[HSE06] K9Al3H4F14 (P21/c): computed minimum direct band gap = 5.11 eV
[r2SCAN] La3BiO3 (C2/m): computed minimum direct band gap = 0.99 eV
[r2SCAN+rVV10] SrPbTe2 (strontium lead telluride) (I41/amd): computed minimum direct band gap = 1.83 eV
[HSE06+D3] Cs8TaNbAs2S6 (P1): computed minimum direct band gap = 2.61 eV, computed band gap including spin-orbit coupling = 2.51 eV, crystal density = 4.45 g/cc, formation energy ΔEcp relative to the most competing phases = 62 meV per atom
[HSE06] Ac4PoTe5 (P21/c): computed minimum direct band gap = 0.91 eV
[HSE06] CuC2NH2Br (P-1): computed minimum direct band gap = 2.41 eV
[HSE06] TlBaCaY(C2O4)4·8H2O (I-4): computed minimum direct band gap = 4.52 eV, computed band gap including spin-orbit coupling = 4.50 eV
[HSE06] Cd(OH)Cl (P-3m1): computed minimum direct band gap = 3.46 eV, computed band gap including spin-orbit coupling = 3.43 eV
[HSE06] YAuO3 (yttrium gold oxide) (Pbcm): computed minimum direct band gap = 3.78 eV
[HSE06] Li2HgSnTe4 (I-4): computed minimum direct band gap = 1.74 eV
[HSE06] Sc3BO6 (Pnma): computed minimum direct band gap = 6.35 eV, crystal density = 3.71 g/cc, formation energy ΔEcp relative to the most competing phases = 28 meV per atom
[HSE06] ScOI (scandium oxyiodide) (Pmmn): computed minimum direct band gap = 3.41 eV, computed band gap including spin-orbit coupling = 3.08 eV, crystal density = 4.15 g/cc, formation energy ΔEcp relative to the most competing phases = 16 meV per atom